At the HSE06 ΔSCF on r²SCAN+rVV10 geometries level, a surface Hf atom (bonded to 5 O, and to F of the adsorbate; 0.8 Å below the adsorbate-free surface's top heavy atom) beside intact adsorbed XeF2 on bare monoclinic HfO2(001) (coverage 0.95 per nm²) (remark: its lab check passed, but had no case like this; the surface is metastable, as it has a lower form; its calibration, in a metal, may not carry over; at best metastable, as a reacted form is lower; less sure for a transition metal in a compound) shows a Hf 4f7/2 core-level binding energy (CLBE, from the surface's pre-adsorption vacuum level, aligned to one measured peak) of 22.28 eV.
According to r²SCAN ΔSCF on r²SCAN+rVV10 geometries, a Hf atom (bonded to 3 N and 5 C, and to O of the surface) of intact adsorbed HfCp(NMe2)3 on clean (111) surface of Cu₂O (surface coverage 0.81 nm⁻²) (remark: its lab check passed, but had no case like this; another termination may be more stable; the surface is metastable, as it has a lower form; partly dissociated, with a bond stretched by over 18%; its calibration, in a metal, may not carry over; less sure, as electrons probably drifted into a level that the hole pulls down; less sure for a transition metal in a compound) has a Hf 4f7/2 core-level binding energy (CLBE, from the surface's pre-adsorption vacuum level, aligned to one measured peak) of 21.28 eV.
According to PBEsol ΔSCF on r²SCAN+rVV10 geometries, a Hf atom (in C11H24HfN3; bonded to 3 N and 5 C, and to O of the surface) of reacted HfCp(NMe2)3 (turned into C11H24HfN3 (with H from the slab, on O)) on OH/H-terminated Ge(100)-(2×1) (one of each per dimer, all OH on the same side of the dimer row) (surface coverage 0.78 nm⁻²) (remark: its lab check passed, but had no case like this; its calibration, in a metal, may not carry over; other products may be lower; less sure for a transition metal in a compound) has a Hf 4f7/2 core-level binding energy (CLBE, from the surface's pre-adsorption vacuum level, aligned to one measured peak) of 19.85 eV.
At the RPBE ΔSCF on r²SCAN+rVV10 geometries level, a Hf atom (bonded to 4 F, and to 2 Co of the surface) of intact adsorbed HfF4 on pristine Co(0001) (surface coverage 1.19 nm⁻²) (remark: its lab check passed, but had no case like this; its calibration, in a metal, may not carry over; less sure for a transition metal in a compound) shows an E_B(Hf 4f7/2) (E_F = 0, calibrated to one experimental line) of 16.23 eV.
At the HSE06 ΔSCF on r²SCAN+rVV10 geometries level, a Hf atom (in C4H11HfO2; bonded to H and 2 O, and to 2 O of the surface) of the adsorbed product of the step O-Hf(OEt)3* → O-HfH(OEt)2* + MeCH=O (earlier: Hf(OEt)4 monomer binds at O-H and loses OEt as EtOH) on silanol-terminated SiO₂ (α-cristobalite, (101) face) with 4.9 single ≡Si–OH sites per nm² (surface coverage 0.61 nm⁻²) (remark: its lab check passed, but had no case like this; its calibration, in a metal, may not carry over; the product may have lower forms; less sure for a transition metal in a compound) shows a Hf 4f7/2 core-level binding energy (CLBE, from the surface's pre-adsorption vacuum level, aligned to one measured peak) of 21.84 eV.
According to HSE06 ΔSCF on r²SCAN+rVV10 geometries, a Hf atom (bonded to 4 N, and to O of the surface) of intact adsorbed Hf(NEtMe)4 on clean (100) surface of MgO (surface coverage 0.71 nm⁻²) (remark: its lab check passed, but had no case like this; its calibration, in a metal, may not carry over; less sure for a transition metal in a compound) has a Hf 4f7/2 core-level binding energy (CLBE, from the surface's pre-adsorption vacuum level, aligned to one measured peak) of 20.12 eV.
According to PBEsol ΔSCF on r²SCAN+rVV10 geometries, a Hf atom (bonded to 4 N, and to C of the surface) of intact adsorbed Hf(NMe2)4 on adsorbate-free 4H-SiC(112̄0) surface (surface coverage 0.93 nm⁻²) (remark: its lab check passed, but had no case like this; partly dissociated, with a bond stretched by over 18%; its calibration, in a metal, may not carry over; less sure, as electrons probably drifted into a level that the hole pulls down; less sure for a transition metal in a compound) has a Hf 4f7/2 core-level binding energy (CLBE, from the surface's pre-adsorption vacuum level, aligned to one measured peak) of 21.95 eV.
At the PBEsol ΔSCF on r²SCAN+rVV10 geometries level, a Hf atom (bonded to 4 N, and to 2 Si of the surface) of intact adsorbed Hf(NEtMe)4 on clean (001)-oriented C54 TiSi₂ surface (surface coverage 0.64 nm⁻²) (remark: its lab check passed, but had no case like this; the thin slab distorts; the surface is metastable, as it has a lower form; its calibration, in a metal, may not carry over; less sure for a transition metal in a compound) shows an E_B(Hf 4f7/2) (E_F = 0, calibrated to one experimental line) of 15.41 eV.
According to HSE06 ΔSCF on r²SCAN+rVV10 geometries, a Hf atom (in Cl3Hf; bonded to 3 Cl, and to 3 O of the surface) of reacted HfCl4 (split into Cl3Hf (on Ga and O) and Cl (on Ga)) on beta-Ga₂O₃ (010) (clean surface) (surface coverage 0.73 nm⁻²) (remark: its lab check passed, but had no case like this; the surface is metastable, as it has a lower form; its calibration, in a metal, may not carry over; other products may be lower; less sure for a transition metal in a compound) has a Hf 4f7/2 core-level binding energy (CLBE, from the surface's pre-adsorption vacuum level, aligned to one measured peak) of 22.25 eV.